Crystal; Symmetry; Case; Theory; Result
TaSnS4; C2/m; sheet, 1 layer; DFT-LDA; density of electronic states g(E) within roughly 0.2 eV on either side of the Fermi level 0.428 states/eV per atom
Zr2Ni2Sn; P42/mnm; (100) surface, 14.0 Å film; r²SCAN+rVV10; density of electronic states g(E) within roughly 0.2 eV on either side of the Fermi level 0.642 states/eV per atom
CoPt2Ni3(10-10) slab; P-3m1, no. 164; 6.8 Å slab; HSE12s; "density of electronic states g(E) within roughly 0.2 eV on either side of the Fermi level 0.275 states/eV per atom; spin polarization near E_F -3.10 %"
Hf2CrN3(010) slab; Immm, no. 71; 8.9 Å slab; HSE06 hybrid DFT; "density of electronic states g(E) within roughly 0.2 eV on either side of the Fermi level 0.109 states/eV per atom; spin polarization near E_F -2.54 %; highest spin magnetic moment among all atomic sites 3.286 μB"
Cu2O(101) slab; P43212, no. 96; 3.5 Å slab; r²SCAN+D3(BJ)-ATM; density of electronic states g(E) within roughly 0.2 eV on either side of the Fermi level 0.652 states/eV per atom
IrPtSn4(101) slab; P4/mmm, no. 123; 7.4 Å slab; HSE06 hybrid DFT; density of electronic states g(E) within roughly 0.2 eV on either side of the Fermi level 0.285 states/eV per atom
Zr4NS; -; (110)-cut slab, film thickness ca. 8 Å, Miller indices {100} in the underlying tetragonal lattice, Se substitution at the outermost S positions; HSE06 hybrid DFT; density of electronic states g(E) within roughly 0.2 eV on either side of the Fermi level 0.700 states/eV per atom
Ti2NiAl3; -; (10-10) film, about 9 Å thick (on the ordered crystal's own axes), with Si for the outermost Al; HSE06 hybrid DFT; "density of electronic states g(E) within roughly 0.2 eV on either side of the Fermi level 0.282 states/eV per atom; spin polarization near E_F -28.13 %; highest spin magnetic moment among all atomic sites 1.072 μB"